Calculated properties

According to B3LYP-D4/C-PCM with no outer waters, aqueous [As(C6H4O2)(OH)4]⁻ (octahedral, singlet, ligand bound by 2 phenolic O; ligand, in any protonation state: catecholate) has a shortest bond length from As to the ligand's phenolic O of 1.901 Å, a longest bond length from As to the ligand's phenolic O of 1.917 Å, a minimum As–OH bond distance of 1.817 Å and a longest As–OH bond length of 1.844 Å.